HISS predicts that WTaCo₈Al₂ (No. 156) has an average DOS within approximately ±0.4 eV of the Fermi level of 0.337 states/eV per atom, a spin polarization near E_F of 5.71 % and a largest atomic spin magnetic moment of 1.990 μ_B. r2SCAN meta-GGA predicts that Pb4Ge7C5 (Pm) has an average DOS within approximately ±0.4 eV of the Fermi level of 0.262 states/eV per atom. rSCAN gives Zr₉Pd₁₁ (No. 87) (P = 16 GPa) an average DOS within approximately ±0.4 eV of the Fermi level of 0.775 states/eV per atom. optPBE-vdW gives Lu₉ZnGa₂ (No. 65) an average DOS within approximately ±0.4 eV of the Fermi level of 1.013 states/eV per atom. DFT-LDA gives Nb₂Pt₃S₆Se₄ (No. 156) an average DOS within approximately ±0.4 eV of the Fermi level of 0.315 states/eV per atom. r2SCAN meta-GGA gives Mg₄BC (No. 164) (P3̄m1 configuration, 100% heteroatomic pairs) an average DOS within approximately ±0.4 eV of the Fermi level of 0.274 states/eV per atom and a ΔE vs. P3m1 order of -0.027 meV/atom. DFT (PBEsol) predicts that CoPtAl₂ (No. 4) has an average DOS within approximately ±0.4 eV of the Fermi level of 0.630 states/eV per atom, a spin polarization near E_F of -24.96 % and a largest atomic spin magnetic moment of 0.590 μ_B. DFT-LDA predicts that IrIn₂BiO₈ (No. 65) has an average DOS within approximately ±0.4 eV of the Fermi level of 0.335 states/eV per atom, a spin polarization near E_F of 7.58 % and a largest atomic spin magnetic moment of 0.589 μ_B. HSE12s predicts that ordered Sr₁.₅Ca₁.₅Ge₅ (No. 5) has an average DOS within approximately ±0.4 eV of the Fermi level of 0.324 states/eV per atom. DFT-LDA gives Ag2SiTe3 (Cm) (+6.75% shear strain between [100] and [010]) an average DOS within approximately ±0.4 eV of the Fermi level of 0.391 states/eV per atom. DFT (PBEsol) predicts that Fe₂Co₃Sn (No. 164) has an average DOS within approximately ±0.4 eV of the Fermi level of 1.085 states/eV per atom, a spin polarization near E_F of -66.75 % and a largest atomic spin magnetic moment of 2.840 μ_B. HSE06 hybrid DFT gives ScZr₂NbC₄ (No. 10) an average DOS within approximately ±0.4 eV of the Fermi level of 0.123 states/eV per atom. r2SCAN meta-GGA gives TiWCo5NiAl4 (Pmmm) an average DOS within approximately ±0.4 eV of the Fermi level of 0.686 states/eV per atom. r2SCAN meta-GGA gives Co₄RhNiAl₆ (No. 44) ([001] axis strained uniaxially by -0.5%) an average DOS within approximately ±0.4 eV of the Fermi level of 0.348 states/eV per atom, a spin polarization near E_F of 38.63 % and a largest atomic spin magnetic moment of 0.727 μ_B. DFT (PBEsol) predicts that Zr3IrNi3Si5 (R3m) has an average DOS within approximately ±0.4 eV of the Fermi level of 0.477 states/eV per atom. DFT-LDA predicts that ordered IrRhZnAl₀.₇₅In₀.₂₅ (No. 111) (remark: doubtful) has an average DOS within approximately ±0.4 eV of the Fermi level of 0.338 states/eV per atom.